Simulation summary

Q: What does transition-state theory on r2SCAN+rVV10 (no better than guessing on published processes) give for the initial uptake of (tert-butyl)phosphine with no inhibitor on H-terminated Si(100)-(2×1) (one H per dimer atom) vs. a-SiO2 (4.1 OH/nm²) (under 10 Pa of precursor) (remark: this method missed its lab check on sticking probabilities; first steps on ideal surfaces, not a film's selectivity; one patch of a glass that a learned potential made; the limits are for a further step that takes 1 s or no time; the slab has a lower form; this approach missed its lab check on selectivity; uptake on SiO2 may be too low)?
A: The log10 relative uptake rate (H-terminated Si vs. SiO2, 400 °C, lower limit) is 4.6, the log10 relative uptake rate (H-terminated Si vs. SiO2, 500 °C, lower limit) is 2.6, the log10 relative uptake rate (H-terminated Si vs. SiO2, 600 °C, lower limit) is 2.5, the upper limit on the base-10 logarithm of the ratio of precursor uptake rates on hydrogen-passivated silicon versus SiO2 at 400 °C is 9.9, the upper limit on the base-10 logarithm of the ratio of precursor uptake rates on hydrogen-passivated silicon versus SiO2 at 500 °C is 8.8 and the upper limit on the base-10 logarithm of the ratio of precursor uptake rates on hydrogen-passivated silicon versus SiO2 at 600 °C is 7.9.